Formula; Theory; Remark; Reaction energy (electronic) [eV]; Reaction free energy ΔG(T = 200 °C, pi = 1 bar for each gas) [eV]; Reaction free energy ΔG(T = 300 °C, pi = 1 bar for each gas) [eV]; Reaction free energy ΔG(T = 400 °C, pi = 1 bar for each gas) [eV]
reaction 3 Rh(C2H4)2Cp(g) + 8 SiH2I2(g) → Rh3Si4(s) + 3 CpH(g) + 4 SiI4(g) + 6 C2H4(g) + 13/2 H2(g); RPBE//rev-vdW-DF2; this method missed its lab check, putting depositions too far uphill; -4.32; -9.39; -10.37; -11.35
reaction Mo((CH3)3CN)2(N(CH3)2)2(g) + 6 SiH2Cl2(g) → MoSi2(s) + 2 CH3C(CH2)CH3(g) + 4 SiHCl3(g) + 2 CH3NCH2(g) + 6 H2(g) + N2(g); RPBE//rev-vdW-DF2; this method missed its lab check, putting depositions too far uphill; 1.20; -4.58; -5.59; -6.62